First-principles data

## Cs2SiBrCl5 (space group I4mm)
r2SCAN+rVV10 results
energy separation between the two highest valence bands: 0.00 eV

## YScO2(O2) (space group Cm)
DFT-r2SCAN results
energy separation between the two highest valence bands: 0.03 eV

## TlCuO (space group I-4m2)
DFT-r2SCAN results
energy separation between the two highest valence bands: 0.00 eV

## Li2GeSe3 (space group Cc)
DFT-r2SCAN results
energy separation between the two highest valence bands: 0.17 eV

## GeS2 (germanium(IV) sulfide) (space group I-42d, no. 122)
DFT-r2SCAN results
energy separation between the two highest valence bands: 0.26 eV

## BaGeO3 (barium germanate) (space group P-1, no. 2)
DFT-r2SCAN results
energy separation between the two highest valence bands: 0.00 eV

## C17H15BrN2O2 (space group P-1)
r2SCAN+rVV10 results
energy separation between the two highest valence bands: 0.07 eV

## Cd2 K2 Se4 Sr1 (space group C2/m, no. 12)
r2SCAN+rVV10 results
energy separation between the two highest valence bands: 0.14 eV

## Ba3 P3 Sn1 (space group P21/c, no. 14)
r2SCAN+rVV10 results
energy separation between the two highest valence bands: 0.34 eV

## Br1 Cl2 Cu1 Li2 (space group Cmc21, no. 36)
DFT-r2SCAN results
energy separation between the two highest valence bands: 0.00 eV

## Br6 Li2 Na1 Sb1 (space group R3, no. 146)
r2SCAN+rVV10 results
energy separation between the two highest valence bands: 0.70 eV

## Nb2 O9 Ra3 Zn1 (space group P-3m1, no. 164)
DFT-r2SCAN results
energy separation between the two highest valence bands: 0.00 eV

## Cs1 Li1 Po2 Zn1 (space group I-4m2, no. 119)
r2SCAN+rVV10 results
energy separation between the two highest valence bands: 0.00 eV

## C3 N6 Sr1 Th1 (space group R3, no. 146)
DFT-r2SCAN results
energy separation between the two highest valence bands: 0.20 eV

## Na8SnSb4 (space group Fd-3m)
r2SCAN+rVV10 results
energy separation between the two highest valence bands: 0.00 eV

## As1 Cl6 Rb1 (space group F-43m, no. 216)
r2SCAN+rVV10 results
energy separation between the two highest valence bands: 0.00 eV

## C7H13N3O3 (space group P21, no. 4)
r2SCAN+rVV10 results
energy separation between the two highest valence bands: 0.00 eV

## Cl6 Na1 Pa1 (space group R-3, no. 148)
r2SCAN+rVV10 results
energy separation between the two highest valence bands: 0.00 eV

## O5 Pb1 U1 Zn1 (space group C2/c, no. 15)
DFT-r2SCAN results
energy separation between the two highest valence bands: 0.00 eV

## Ba2 Br1 Cl1 H2 O2 (space group P3m1, no. 156)
DFT-r2SCAN results
energy separation between the two highest valence bands: 0.00 eV

## H3 K1 Rb2 (space group Immm, no. 71)
r2SCAN+rVV10 results
energy separation between the two highest valence bands: 0.08 eV

## Pb4SnS5 (space group I4/mmm)
r2SCAN+rVV10 results
energy separation between the two highest valence bands: 0.57 eV

## YAl3Cl12 (space group P3112)
r2SCAN+rVV10 results
energy separation between the two highest valence bands: 0.00 eV

## N4 O3 Si3 Y2 (space group P-421m, no. 113)
DFT-r2SCAN results
energy separation between the two highest valence bands: 0.39 eV